Simulation summary

CaPd2P2 [I4/mmm, no. 139]; r²SCAN; crystal density: 6.28 g cm⁻³; formation energy ΔEcp relative to the most competing phases: -10 meV atom⁻¹; E_coh: 4.34 eV atom⁻¹; DOS at the Fermi level: 0.35 per eV per atom